Simulation summary

With PBE0-D3(BJ), we obtain for gaseous XeF2 a magnitude of the dipole moment of 0.00 D, an energy of the highest-lying occupied molecular orbital of -9.86 eV, a calculated E_gap (HOMO-LUMO) of 6.95 eV, a ZPE of 9.2 kJ/mol, a standard entropy S° at 298 K of 259 J/(mol K) and a strongest IR band position (harmonic) of 568 cm^-1. Calculations on gaseous Hf(OSi(OSiH3)2(cyclo[CHCHCHCHCH]))(CH3O)3 with ωB97X-D3(BJ) yield a net dipole moment of 2.38 D. With scalar-relativistic r²SCAN, we obtain for a pair of neutral Ar and Cd atoms in vacuum (positive sign corresponds to δ+ on Cd, lowest electronic state obtained) a μ at 1.3 Å separation of -3.64 D, a μ at 1.4 Å separation of -4.09 D, a μ at 1.5 Å separation of -4.36 D, a μ at 1.6 Å separation of -4.46 D, a μ at 1.8 Å separation of -4.29 D and a μ at 2 Å separation of -3.79 D. With ωB97M-V without VV10//ωB97X-D3(BJ), we obtain for gaseous MoO2(NH2)2 (name: diamidodioxomolybdenum) a net dipole moment of 3.83 D. With scalar-relativistic r²SCAN, we obtain for an isolated pair of neutral Y and Nb atoms (lowest electronic state found, positive if the Nb end is positive) (remark: the basis may hold a barely bound electron too tightly) a μ at 0.35 Å separation of -1.09 D. With ωB97X-D3(BJ), we obtain for gaseous BBr2N(CH3)2 a net dipole moment of 3.42 D. With PBE0-D3(BJ), we obtain for gaseous Al(CH3CH(CH2)CH3)2F a molecular dipole of 2.10 D, a highest occupied molecular orbital (HOMO) level of -7.18 eV, a calculated ΔE_HOMO-LUMO of 6.77 eV, a zero-point energy of 642.9 kJ/mol and a standard entropy S° at 298 K of 494 J/(mol K). With PBE0-D3(BJ), we obtain for gaseous WCl4(OH)2 a magnitude of the dipole moment of 1.00 D, an energy of the highest-lying occupied molecular orbital of -8.69 eV, a calculated E_gap (HOMO-LUMO) of 3.93 eV, a ZPE of 86.5 kJ/mol, a standard entropy S° at 298 K of 428 J/(mol K) and a strongest IR band position (harmonic) of 628 cm^-1. Calculations on gaseous Al(NEtMe)3 with PBE0-D3(BJ) yield a magnitude of the dipole moment of 0.04 D, an energy of the highest-lying occupied molecular orbital of -5.90 eV, a calculated E_gap (HOMO-LUMO) of 5.63 eV, a ZPE of 873.5 kJ/mol, a standard entropy S° at 298 K of 578 J/(mol K) and a strongest IR band position (harmonic) of 1044 cm^-1. With PBE0-D3(BJ), we obtain for gaseous SiCl2(NH2Me) a magnitude of the dipole moment of 5.86 D, an energy of the highest-lying occupied molecular orbital of -6.38 eV, a calculated E_gap (HOMO-LUMO) of 5.55 eV, a ZPE of 187.4 kJ/mol, a standard entropy S° at 298 K of 367 J/(mol K) and a strongest IR band position (harmonic) of 436 cm^-1. Calculations on a pair of neutral As and Tl atoms in vacuum (positive sign corresponds to δ+ on Tl, lowest electronic state obtained) with scalar-relativistic r²SCAN yield a μ at 1.4 Å separation of 1.36 D, a μ at 1.5 Å separation of 1.63 D, a μ at 1.6 Å separation of 1.89 D, a μ at 1.8 Å separation of 2.36 D, a μ at 2 Å separation of 2.80 D and a μ at 2.2 Å separation of 1.78 D. With ωB97M-V without VV10//ωB97X-D3(BJ), we obtain for gaseous IrF2Cl2 (name: dichlorodifluoroiridium) a net dipole moment of 0.00 D.